Compound  Space group  Case  Functional  Remark  Surface energy per unit area [J m-2]  lab value
NaGeN(11-23) surface  P63mc, hexagonal  -  r²SCAN  may be polar  0.87  -
Sn6SiO8(11-20) surface  P63mc, hexagonal  -  r²SCAN  -  0.31  -
Mg2HgZnTe4(101) surface  I-4, tetragonal  -  r2SCAN+rVV10  -  0.55  -
Th3As4  P4/nmm  (112) surface  r²SCAN  -  0.98  -
CaNiCo2O6  C2/m  (10-1) surface, no spin  r2SCAN+rVV10  -  1.48  -
Ni6SiO8(210) surface  Fm-3m, cubic  -  r2SCAN+U  -  1.65  -
ScTiOs2(311) surface  Fm-3m, cubic  -  GGA-PBEsol  -  2.76  -
monoclinic zinc diarsenide(20-1) surface  -  -  r²SCAN  -  0.57  -
Sc4Zr5(10-14) surface  R-3m, rhombohedral  -  r²SCAN  -  1.53  -
CoZn3(21-30) surface  P63/mmc, hexagonal  -  r²SCAN  -  1.23  -
Bi2Mn2O7  Fd-3m  (210) surface  r2SCAN+U  may be polar  0.87  -
tungsten triboride(11-20) surface  P-3m1, trigonal  -  r²SCAN  -  3.51  -
MnCo(310) surface  Pm-3m, cubic  -  r²SCAN  -  2.33  -
Nb5TcNi2B6(201) surface  Cm, monoclinic  spin polarization neglected  r²SCAN  -  3.41  -
Mg2Ge5N8(310) surface  P21/m, monoclinic  -  r²SCAN  -  1.70  -
carbon disulfide(100) surface  Cmce, orthorhombic  -  r2SCAN+rVV10  -  0.10  -
RbB2AsO6  R-3  (0001) surface  r²SCAN  may be polar  1.21  -
Cr3Re2C4(10-14) surface  R3m, rhombohedral  spin polarization neglected  GGA-PBEsol  -  3.44  -
MgAl2SiAs4(010) surface  Pmn21, orthorhombic  -  r²SCAN  -  0.68  -
TlSc3Te5(101) surface  C2/m, monoclinic  -  r²SCAN  may be polar  0.38  -
AlTi2Nb2N5  I4/mmm  (110) surface  r²SCAN  -  1.39  -
LiY6Al3Se14(02-21) surface  P3, trigonal  -  r2SCAN+rVV10  -  0.72  -
willemite-II Si3N4  I-43d  (332) surface  r²SCAN  -  2.99  Si3N4 (phase not stated): mean surface energy 1.8 J/m² (clean powder)
PtSiS(100) surface  P213, cubic  -  r2SCAN+rVV10  -  1.53  -